Simulation summary

Compound	Symmetry	System	Functional	Remark	Result
NaYCo<sub>4</sub>O<sub>8</sub>	F-43m	(001) biaxial strain, ε<sub>∥</sub> = -3%, ε<sub>⊥</sub> = 0	DFT-LDA	-	calculated lowest direct bandgap 0.882 eV
ytterbium oxysulfide (Yb<sub>2</sub>O<sub>2</sub>S)	P-3m1	at 3 gigapascals	DD-PBE0	4f levels left out	calculated lowest direct bandgap 4.572 eV
KBe2BO3Cl2	R32	-	HSE06@PBE	-	calculated lowest direct bandgap 7.171 eV
C<sub>4</sub>H<sub>6</sub>I<sub>2</sub>N<sub>2</sub>Zn	Cmcm	at 4 gigapascals	RS-DDH	-	calculated lowest direct bandgap 5.766 eV
Ag<sub>6</sub>AsPS<sub>6</sub>	R3	-	HSE06@PBE	-	calculated lowest direct bandgap 2.433 eV
Cs2 F6 Na1 Rh1	Fm$\bar{3}$m, no. 225	-	DD-r2SCANH	-	calculated lowest direct bandgap 7.477 eV; median of the optical transition energies 18.90 eV
IrTeBr	P3m1	-	HSE	-	calculated lowest direct bandgap 2.272 eV
Ba4BiTe2I	I4/mmm	-	HSE	-	calculated lowest direct bandgap 1.152 eV; m<sub>h</sub>* (harmonic average over directions) 0.376 mₑ
W2Mo2S5Te3	P3m1	-	HSE06+D3(BJ)	-	calculated lowest direct bandgap 1.001 eV
Ga<sub>4</sub>NP<sub>2</sub>As	Cm	uniaxial [001] strain of +1.5%	HSE12	-	calculated lowest direct bandgap 0.600 eV
stannite silver zinc tin sulfide	-	at 4.5 gigapascals	vdW-DF2	doubtful: the gap is so narrow that the bands may be crossed or inverted	calculated lowest direct bandgap 0.094 eV
LiNbIrTl	F-43m	at the lattice parameters of LiNbIrAl	HSE	-	calculated lowest direct bandgap 1.704 eV; m<sub>h</sub>* (harmonic average over directions) 0.267 mₑ